{"compound": "La₂CoSn₂", "space_group": "C2/m", "method": "r2SCAN", "average Bader volume of La [Å³]": 25.3, "average Bader volume of Co [Å³]": 21.0, "average Bader volume of Sn [Å³]": 33.0}
{"compound": "HfRu₂Al₁₀", "space_group": "Cmcm", "method": "r2SCAN", "electric field gradient V_zz at Hf [×10²¹ V/m²]": 11.9, "Hf quadrupolar asymmetry parameter η_Q": 0.35, "absolute value of eQV_zz/h at the hafnium nucleus [MHz]": 969, "max. NQR freq. (Hf) [MHz]": 205, "electric field gradient V_zz at Ru [×10²¹ V/m²]": 2.14, "Ru quadrupolar asymmetry parameter η_Q": 0.49}
{"compound": "Ag6SbO6", "space_group": "P-31c", "method": "r2SCAN", "magnetic moment on the oxygen atom [μB]": 0.09}
{"compound": "HPTeO5", "space_group": "P-1", "method": "r2SCAN", "formation energy per atom [eV per atom]": -1.52}
{"compound": "Sr₂CaO₃", "space_group": "P3̄m1", "method": "GW (G0W0 from r²SCAN)", "theoretical lowest direct bandgap [eV]": 6.01, "QP weight at the VBM": 0.77, "Z_CBM": 0.85, "theoretical E_gap with SO coupling [eV]": 5.77, "theoretical E_g^dir (with SOC) [eV]": 5.99}
{"compound": "C₆H₁₁N₂O₄P", "space_group": "P1̄", "method": "r²SCAN+rVV10", "formation energy per atom [eV per atom]": -0.63}
{"compound": "Mn2SbAs", "space_group": "P-6m2", "method": "r2SCAN", "11 component of the elastic stiffness tensor in Voigt notation [GPa]": 106, "12 component of the elastic stiffness tensor in Voigt notation [GPa]": 48.9, "13 component of the elastic stiffness tensor in Voigt notation [GPa]": 36.4, "33 component of the elastic stiffness tensor in Voigt notation [GPa]": 74.4, "44 component of the elastic stiffness tensor in Voigt notation [GPa]": 46.4}
{"compound": "Y₆IrS₄", "space_group": "Cmcm", "method": "r2SCAN", "product of resistivity and electron mean free path along the least favourable axis [×10⁻¹⁶ Ω m²]": 48.9, "transport spin polarization [%]": 1}
{"compound": "SrEuAg₂S₂F₂", "space_group": "P4mm", "method": "r2SCAN", "average Bader volume of Ag [Å³]": 18.2, "average Bader volume of Sr [Å³]": 17.0, "average Bader volume of Eu [Å³]": 18.3, "average Bader volume of S [Å³]": 25.2, "average Bader volume of F [Å³]": 13.3}
{"compound": "Co3IrSe8", "space_group": "C2/m", "method": "r²SCAN+rVV10", "unscreened intraband plasma energy [eV]": 3.51, "lowest bare plasma energy over all polarisations [eV]": 2.71, "lowest plasmon energy [eV]": 21.78, "α_s (opaque sample) [%]": 46, "T_vis of a 10 nm film [%]": 30, "width of the hyperbolic region [eV]": 0.00}
{"compound": "CsRb₂SbSe₄", "space_group": "I4̄", "method": "r²SCAN+rVV10", "conduction-band effective mass [m₀]": 1.20}
{"compound": "BaMgGaGe2", "space_group": "I-4m2", "method": "r2SCAN", "bulk modulus B [GPa]": 48}